Crystal & Symmetry & Case & measured & Theory & Remark & Result \\
\hline
monoclinic Sc5O2 & C2/c, no. 15 & - & - & DFT (r2SCAN) & - & mass that the first step takes up as Ni 27.9 % \\
SrH2(100)/cubic ZnS(110) & - & - & - & r²SCAN+rVV10 & - & work of separation 1.03 J/m²; shortest distance across 1.62 Å; interface dipole -1.59 eV \\
ZrSiO4(110)/Te2SO7(010) & - & - & - & r²SCAN+rVV10 with HSE06 band edges & - & valence offset (film less substrate) 0.927 eV; conduction offset (film less substrate) 2.59 eV \\
PtSe2 on GaGeTe & - & - & - & HSE06 with r²SCAN's spin-orbit shift & - & calculated lower sheet's gap 1.58 eV; calculated upper sheet's gap 1.74 eV \\
Mg2Ge(110)/Ag2SiO3(010), fit 2 & - & - & - & r²SCAN+rVV10 & - & work of separation 2.10 J/m²; shortest distance across 1.95 Å; interface dipole -1.20 eV \\
WTeS/Mo0.75W0.25S2 bilayer & - & - & - & r²SCAN+rVV10 with HSE06 band edges & - & electron barrier from the lower sheet into the upper -0.275 eV \\
Fe3Ta/amorphous ZrO2 & - & - & - & DFT (r2SCAN) & a learned potential made the glass; this method failed a lab check: effective work function on HfO₂ & effective work function 4.02 eV \\
InI(001)/hexagonal MoTe2(0001), fit 2 & - & - & - & r²SCAN+rVV10 & - & work of separation 0.287 J/m²; shortest distance across 3.65 Å; interface dipole 0.162 eV \\
Al(111)/Sb(0001) & - & - & - & r²SCAN+rVV10 & - & work of separation 0.701 J/m²; shortest distance across 2.78 Å; contact potential -0.144 eV \\
ZnO(11−20) with an In(101) overlayer & - & - & In on ZnO: Schottky barrier for electrons 0.3 eV (300 K, n-type; average where reported values spread) & r²SCAN+rVV10 with HSE06 band edges & - & electron barrier -0.0420 eV \\
CdTe(110)/ScVO4(101) & - & - & - & r²SCAN+rVV10 & - & work of separation 0.334 J/m²; shortest distance across 2.43 Å; interface dipole 0.655 eV \\
Si0.46875Ge0.40625Sn0.125/Ge on Si0.28125Ge0.71875(001) & - & - & - & HSE06+SOC & - & electron barrier from the first layer into the second 0.154 eV; hole barrier from the first layer into the second -0.193 eV; calculated first layer's gap 0.741 eV; calculated second layer's gap 0.702 eV \\
tetragonal YSi2(001)/YPd3(100) & - & - & - & r²SCAN+rVV10 & - & work of separation 4.74 J/m²; shortest distance across 2.36 Å; contact potential -0.199 eV \\
FeAl6(100)/Ba2ZrO4(001) & - & - & - & r²SCAN+rVV10 & - & shortest distance across 1.82 Å; interface dipole 3.48 eV \\
KNbO3(010)/Mg2Ge(111) & - & - & - & r²SCAN+rVV10 & - & work of separation 1.03 J/m²; shortest distance across 1.92 Å; interface dipole 0.861 eV \\
NaCl(001) with a Zr(0001) overlayer & - & - & - & r²SCAN+rVV10 with HSE06 band edges & - & electron barrier 1.75 eV \\
C2/m Lu2Si2O7(010) on P42/mnm GeO2(100), fit 2 & - & - & - & r²SCAN+rVV10 with HSE06 band edges & - & valence offset (film less substrate) 2.46 eV; conduction offset (film less substrate) 5.44 eV \\
orthorhombic Bi2PdSr3 & Pnma, no. 62 & - & - & DFT (r2SCAN) & - & energy of formation -1.0 eV per atom \\
beta-gallium mononitride & - & (1 1 0) facet & GaN (P63mc): ionisation energy 7.5 eV (p-type; sum of electron affinity and band gap) & r²SCAN+rVV10 & - & ionization potential 6.0 eV \\
SnF4(001)/BaO(100) & - & - & - & r²SCAN+rVV10 & - & work of separation 0.575 J/m²; shortest distance across 2.76 Å; interface dipole 3.60 eV \\
orthorhombic Lu3BC3 & Cmcm, no. 63 & - & - & r²SCAN+rVV10 & - & energy of formation -0.7 eV per atom \\
Ga2AsP(001)/PtGa2 interface & - & - & - & DFT (r2SCAN) & - & interface energy 0.909 J/m² \\
LiO(0001)/CuInS2(101) & - & - & - & r²SCAN+rVV10 & - & work of separation 0.610 J/m²; shortest distance across 2.14 Å; interface dipole -2.04 eV \\
PbWO4(101) with a Rh(001) overlayer & - & - & - & r²SCAN+rVV10 & this method failed a lab check: a work of adhesion's change between two substrates & work of separation 1.02 J/m²; work of adhesion (at most twice the metal's surface energy) 1.02 J/m²; contact angle 132 degrees \\